Calculated properties

| formula | space group | functional | unscreened free-electron (Drude) plasma energy [eV] | minimum unscreened plasma energy over polarizations [eV] | lowest plasmon frequency [eV] | quasi-static Q_LSPR (−ε1/ε2) at 633 nm | αs (opaque sample) [%] | daylight transmission at 10 nm thickness [%] |
|---|---|---|---|---|---|---|---|---|
| Ag1 Mg8 Pd2 | C2/m, monoclinic | r²SCAN | 6.40 | 5.62 | 11.46 | 0.59 | 24 | 21 |